compound	space group	system	method	remark	result
C₆H₁₁NO₅	P1	P = 1 GPa	vdW-DF3-opt1	-	theoretical energy gap 4.47 eV
Ag₃FO₄S	P4̄3m	biaxially strained by -3.6% in the (001) plane	r2SCAN	-	effective mass of electrons 0.44 m_e
Ba₂O₉Sn₃Sr	Cmmm	-	SCAN	doubtful: it includes the strain energy of another functional's geometry	formation enthalpy -2.53 eV/atom
CsO₂Rb	C2	C2 configuration, 62% heteroatomic pairs	HSE06	-	formation enthalpy -0.99 eV/atom
CaGe2S3	I4/mmm	-	PET-OMAD-S (machine-learned potential)	-	formation enthalpy -0.90 eV/atom
Al₄RhScSn	P4/mmm	biaxially strained by +0.5% in the (100) plane	HSE06	-	theoretical energy gap 0.00 eV
Lu3IrO	R-3c	on the lattice of Sc3IrO	PBEsol	-	electronic density of states near the Fermi level (within about 0.2 eV) 0.704 states/eV per atom
S₃Se₅VW₃	P3m1	-	PBEsol+DMFT	-	theoretical energy gap 0.00 eV
HgS₄Se₂Zn₅	P3m1	-	Stillinger-Weber (force field)	-	K0 81 GPa
NbNi	Pmma	uniaxial strain ε = +2.4% along [001]	PBEsol	-	volume 13.9 Å^3/atom
CaFeH₆Sr	F4̄3m	-	MACE-MPA-0 (machine-learned potential)	-	volume 10.5 Å^3/atom
Cu₃In₄Ni₅	P3m1	P = 4 GPa	TM	-	electronic density of states near the Fermi level (within about 0.4 eV) 0.547 states/eV per atom
TlAuS2	Cmcm	-	PBE0	doubtful: the step to a band edge, which was taken from another method's bands, may not hold here	theoretical energy gap 1.77 eV
Ge₂RuSn₃Y₃	P6̄2m	-	PET-MAD-S 1.6 (machine-learned potential)	-	volume 22.2 Å^3/atom
Li₄S₄Zr	I4̄2m	-	PBEsol	-	effective mass of electrons 0.71 m_e
Fe₂MgMnN	P4/mmm	-	MACE-MPA-0 (machine-learned potential)	-	elastic tensor component C44 60.06 GPa; Poisson's ratio (Hill) 0.265; longitudinal wave velocity of the polycrystalline aggregate 6.246 km/s; polycrystalline transverse sound velocity 3.533 km/s; θD from the mean sound velocity 518.1 K
Co₂CrNNi	P4/mmm	-	r2SCAN	doubtful	formation enthalpy -0.03 eV/atom
AsGaIn₂P₂	Cm	-	HSE06	-	formation enthalpy -0.38 eV/atom
C₁₂H₁₂N₂Te₂	P1̄	-	r2SCAN+D3(BJ)	-	effective mass of electrons 1.25 m_e
InAlSb2	R3m	+1% biaxial strain in the (0001) plane	PBEsol	-	effective mass of electrons 0.03 m_e
AgCo₄Ti₅	P4/mmm	-	PBEsol	-	ρ 7.205 g/cc; mean NN distance 2.564 Å; a 2.895 Å; c lattice constant 16.03 Å; Ag-site bond length averaged over the 14 nearest neighbours 2.983 Å
ZrTi2Pt3Si3	P3m1	-	PET-OMat-S+D3(BJ) (machine-learned potential)	-	GH 71.38 GPa; E_Hill 188.1 GPa; elastic tensor component C11 278.6 GPa; elastic tensor component C12 124.1 GPa; elastic tensor component C13 115.8 GPa; elastic tensor component C33 281.6 GPa
K₃Se₄Ta	I4̄2m	-	HSE06	-	theoretical minimum direct band gap 3.364 eV
Sc2SbAs	R-3m	-	PBEsol	-	K0 82 GPa
N₆Zn	C2	biaxially strained by -1% in the (001) plane	HSE06	-	theoretical minimum direct band gap 5.141 eV; hole effective mass (harmonic mean over directions) 1.768 m_e; E_strained − E_unstrained 0.828 meV/atom; average in-plane normal stress (+ tensile, − compressive) -0.456 GPa
AuF₆Pt	R3̄	P = 4 GPa	r2SCAN	doubtful	c lattice constant 14.48 Å; Au-site bond length averaged over the 6 nearest neighbours 2.249 Å
Ba3CaTe2Se2	Imm2	-	r2SCAN	-	effective mass of electrons 0.41 m_e
BeMg₂SeTe₂	Imm2	-	PBEsol	-	volume 26.9 Å^3/atom
AlLaSeTe	Pm	-	r2SCAN	-	volume 27.5 Å^3/atom
BaK₂O₄Pt	I4̄m2	-	OFR2	doubtful: a missing or small moment may come from starting with too little spin, or none	theoretical energy gap 0.00 eV
C₃H₆WN₂O₆	P2₁/m	-	r2SCAN+rVV10	-	hole effective mass (harmonic mean over directions) 6.569 m_e
Ir₂NiSn	P4/mmm	-	PBEsol+SOC	-	electronic density of states near the Fermi level (within about 0.2 eV) 0.876 states/eV per atom